{"formula": "hexagonal Rh2Ge", "sg": "#194", "xc": "r²SCAN", "distance between the nearest rhodium and germanium atoms [Å]": 2.44, "closest Rh–Rh contact distance [Å]": 2.71}
{"formula": "hexagonal HfNiGa", "sg": "#190", "xc": "r²SCAN", "distance between the nearest nickel and gallium atoms [Å]": 2.45, "distance between the nearest hafnium and nickel atoms [Å]": 2.64}
{"formula": "AcSbF8", "sg": "P21/m", "xc": "r²SCAN", "distance between the nearest antimony and fluorine atoms [Å]": 1.86, "distance between the nearest actinium and fluorine atoms [Å]": 2.41}
{"formula": "monoclinic Ta4Nb2C3P3", "sg": "#15", "xc": "r²SCAN", "distance between the nearest tantalum and carbon atoms [Å]": 2.21, "distance between the nearest niobium and carbon atoms [Å]": 2.24, "distance between the nearest tantalum and phosphorus atoms [Å]": 2.56}